First-principles data

alpha-quartz SiO2 (space group P3221), Ge on Si's site next to interstitial O, charge -1, C1 symmetry by HSE06 at r²SCAN's lattice → length of the defect's O-Si bond 1.785 angstrom